Within GGA-PBEsol, neutral antisite hafnium on the titanium sublattice (site 2 of 3) in Hf2Ti3VN6 (Pm, no. 6) (24-atom cell, from the pure elements) (remark: doubtful: it relaxed to a cell whose proportions differ from the given one's by over 8%) is found to have an E_f of 0.24 eV.

A neutral O vacancy (next to 1 Sc and 1 Ta) in K3ScTa2O9 (P-3m1) (30-atom cell, from the pure elements) was studied in r2SCAN meta-GGA, where its E_f equals -0.50 eV.

Neutral antisite zirconium on the gallium sublattice in Zr4IrGa (P4/mcc, no. 124) (24-atom cell, from the pure elements) was studied in rev-vdW-DF2 (remark: doubtful: it includes the strain energy of another functional's geometry), where its E_f equals 1.85 eV.

Within GGA-PBEsol, a neutral magnesium monovacancy (site 2 of 2) in Mg3Ga2Si3N8 (P-4, no. 81) (32-atom cell, from the pure elements) is found to have an E_f of 6.23 eV.

Within HSE06 hybrid DFT, neutral antisite selenium on the tellurium sublattice in Zn4S2SeTe (Pmm2, no. 25) (32-atom cell, from the pure elements) (remark: doubtful: it includes the strain energy of another functional's geometry) is found to have an E_f of -0.78 eV.

A neutral Co-on-Sn antisite in Fe2CoSnN (P4/mmm) (30-atom cell, from the pure elements) was studied in DFT-LDA (remark: doubtful: it includes the strain energy of another functional's geometry), where its E_f equals 0.35 eV.

A neutral tantalum monovacancy in Hf2TaNbC4 (R-3m, no. 166) (32-atom cell, from the pure elements) was studied in optB88-vdW (remark: doubtful: it includes the strain energy of another functional's geometry), where its E_f equals 6.82 eV.

Within r2SCAN+D3(BJ)-ATM, a neutral phosphorus monovacancy (site 3 of 4) in InGa6P7 (Imm2, no. 44) (28-atom cell, from the pure elements) is found to have an E_f of 3.21 eV.

Within GGA-PBEsol, a neutral nitrogen monovacancy (4-fold site) in Li4Sr3Ge2N6 (C2/m, no. 12) (45-atom cell, from the pure elements) is found to have an E_f of 2.86 eV.

Within r2SCAN meta-GGA, a neutral carbon monovacancy (site 3 of 3) in Ta2NbC3 (P-3m1, no. 164) (48-atom cell, from the pure elements) (remark: doubtful) is found to have an E_f of 0.72 eV.

Neutral antisite antimony on the tellurium sublattice in Sb3Te2 (R-3m, no. 166) (65-atom cell, Te-rich) was studied in SOGGA (remark: doubtful: it includes the strain energy of another functional's geometry), where its E_f equals 0.65 eV.

A neutral gallium monovacancy (site 2 of 2) in Ba5Ga2Sb (Fmmm, no. 69) (32-atom cell, from the pure elements) was studied in r2SCAN meta-GGA, where its E_f equals 1.37 eV.

Within HSE06 hybrid DFT, a neutral germanium monovacancy in GaGe2Sb (I-42d, no. 122) (32-atom cell, from the pure elements) (remark: doubtful: it includes the strain energy of another functional's geometry) is found to have an E_f of 1.20 eV.

A neutral Se vacancy (next to 1 Cd and 3 Zn) in MgCdZn6Se8 (P-4m2) (32-atom cell, from the pure elements) was studied in vdW-DF2 (remark: doubtful: it includes the strain energy of another functional's geometry), where its E_f equals 2.33 eV.

A neutral gallium monovacancy in CrGaB2O6 (R-3, no. 148) (40-atom cell, from the pure elements) was studied in HSE06 hybrid DFT (remark: doubtful: it includes the strain energy of another functional's geometry), where its E_f equals 9.18 eV.

Within HSE06 hybrid DFT, a neutral Ti vacancy in MgTi2C (P63/mmc) (32-atom cell, from the pure elements) (remark: doubtful: it includes the strain energy of another functional's geometry) is found to have an E_f of 4.50 eV.

Within GGA-PBEsol, a neutral arsenic monovacancy (site 5 of 7) in In3Al4As7 (Cm, no. 8) (42-atom cell, from the pure elements) (remark: doubtful) is found to have an E_f of 2.32 eV.

A neutral molybdenum monovacancy (5-fold site) in Ta3WMo2N4 (P4mm, no. 99) (40-atom cell, from the pure elements) was studied in WC (remark: doubtful: it includes the strain energy of another functional's geometry), where its E_f equals 1.14 eV.

Within vdW-DF-cx, neutral antisite silicon on the silver sublattice in BaMg2AgSi (I4mm, no. 107) (25-atom cell, from the pure elements) (remark: doubtful: it includes the strain energy of another functional's geometry) is found to have an E_f of -0.49 eV.

Neutral oxygen in an interstitial position in CoPdSb2 (P-3m1, no. 164) (36-atom cell, from the pure elements) was studied in HSE06 hybrid DFT (remark: doubtful: it includes the strain energy of another functional's geometry), where its E_f equals 1.00 eV.

Neutral antisite arsenic on the indium sublattice (site 3 of 3) in ordered In0.875Al0.125As (I-4m2, no. 119) (32-atom cell, from the pure elements) was studied in GGA-PBEsol, where its E_f equals 1.56 eV.

Within r2SCAN meta-GGA, neutral antisite potassium on the cesium sublattice in CsK2Cu3Sb2 (R-3m, no. 166) (32-atom cell, from the pure elements) is found to have an E_f of 0.15 eV.

A neutral manganese monovacancy in MnCo2Si (P4/mmm, no. 123) (32-atom cell, from the pure elements) was studied in r2SCAN meta-GGA, where its E_f equals 3.07 eV.

A neutral indium monovacancy (site 3 of 3) in MgSc4In3 (Pmma, no. 51) (32-atom cell, from the pure elements) was studied in HSE06 hybrid DFT (remark: doubtful: it includes the strain energy of another functional's geometry), where its E_f equals 2.26 eV.